With optB86b-vdW, we obtain for an antiparallel bilayer of PtSe2 on ZrS2 midway between AbC AcB and AbC BaC stacking (anion positions in capital letters, lowest plane first, strained to remove the lattice mismatch) (remark: not checked against measurements; sensitive to the choice of valence shells) an energy referenced to the AbC AcB stacking order of 21.47 meV per unit cell and a vdW gap d_vdW (atomic plane to atomic plane) of 3.103 Å. With HSE06-D3(BJ) on r2SCAN+rVV10 geometries, we obtain for an antiparallel bilayer of HfSe2 in AbC CbA stacking (at -4% biaxial strain, sites lettered from the bottom, anions in capitals) (remark: not checked against measurements; sensitive to the layer spacing, which this method didn't relax) an energy referenced to the AbC AcB stacking order of 114.99 meV per unit cell. Calculations on an antiparallel bilayer of ZrSe2 in AbC CbA stacking (at +4% biaxial strain, sites lettered from the bottom, anions in capitals) with rev-vdW-DF2 (remark: not checked against measurements; sensitive to the choice of valence shells) yield an energy referenced to the AbC AcB stacking order of 69.74 meV per unit cell and a vdW gap d_vdW (atomic plane to atomic plane) of 3.596 Å. Calculations on antiparallel-stacked bilayer PtSe2 (AbC CbA) (with +2% biaxial strain applied, stacking notation starts at the bottom, capitals mark anions) with LDA (remark: not checked against measurements) yield an energy referenced to the AbC AcB stacking order of 162.08 meV per unit cell and a vdW gap d_vdW (atomic plane to atomic plane) of 3.677 Å. Calculations on an antiparallel bilayer of PtSe2 on HfS2 in AbC CbA stacking (sites lettered from the bottom, anions in capitals, strained to a common lattice) with LDA (remark: not checked against measurements) yield an energy referenced to the AbC AcB stacking order of 67.80 meV per unit cell, a vdW gap d_vdW (atomic plane to atomic plane) of 3.492 Å and a potential step ΔV (upper minus lower vacuum) of 230.0 mV. Calculations on an antiparallel HfS2 bilayer at the midpoint of the sliding path from AbC AcB to AbC BaC (with -4% biaxial strain applied, stacking notation starts at the bottom, capitals mark anions) with optB86b-vdW (remark: not checked against measurements; sensitive to the choice of valence shells) yield an energy referenced to the AbC AcB stacking order of 10.78 meV per unit cell and a vdW gap d_vdW (atomic plane to atomic plane) of 3.077 Å. With rev-vdW-DF2, we obtain for antiparallel-stacked bilayer PtS2 (AbC CbA) (atomic planes listed from the bottom, A/B/C for anions and a/b/c for cations) (remark: not checked against measurements; sensitive to the choice of valence shells) an energy referenced to the AbC AcB stacking order of 107.45 meV per unit cell and a vdW gap d_vdW (atomic plane to atomic plane) of 3.660 Å. With r2SCAN+rVV10, we obtain for an antiparallel SnSe2 bilayer at the midpoint of the sliding path from AbC AcB to AbC BaC (with -2% biaxial strain applied, stacking notation starts at the bottom, capitals mark anions) (remark: not checked against measurements) an energy referenced to the AbC AcB stacking order of 16.85 meV per unit cell and a vdW gap d_vdW (atomic plane to atomic plane) of 3.289 Å. Calculations on an antiparallel bilayer of SnS2 with its upper layer shifted 5/12 of the cell's long diagonal from AbC CbA stacking (at +2% biaxial strain, sites lettered from the bottom, anions in capitals, AbC AcB is at 1/3) with r2SCAN+rVV10 (remark: not checked against measurements) yield an energy referenced to the AbC AcB stacking order of 10.77 meV per unit cell, a vdW gap d_vdW (atomic plane to atomic plane) of 3.101 Å and a potential step ΔV (upper minus lower vacuum) of 7.0 mV.